Within GGA-PBEsol, Al3NiW2 (R-3m, #166) is found to have a lowest optical phonon at the zone centre (negative if imaginary) of 117.6 cm⁻¹.
Within HSE06 hybrid DFT, IrAl5 (I4/mcm) is found to have a calculated band gap of 0.0 eV.